Ag$_{2}$WO$_{4}$ (silver(I) tungstate) (Pnn2, No. 34) was studied in revPBE+D3 (remark: the highest polar mode's), where its TO phonon at Γ equals 853 cm⁻¹. In the lab, BaSe (Fm-3m) shows a zone-centre TO phonon of 100 cm⁻¹. Within DFT (PBE), rock-salt barium selenide (Fm$\bar{3}$m, No. 225) is found to have a TO phonon at Γ of 99.2 cm⁻¹. As measured, MgS (Fm-3m) has a zone-centre TO phonon of 237 cm⁻¹ (NaCl type). rock-salt magnesium sulphide (Fm$\bar{3}$m, No. 225) was studied in r²SCANh, where its TO phonon at Γ equals 237 cm⁻¹. Within DFT (r2SCAN), chalcostibite CuSbS2 (Pnma) (remark: the highest polar mode's) is found to have a TO phonon at Γ of 340 cm⁻¹.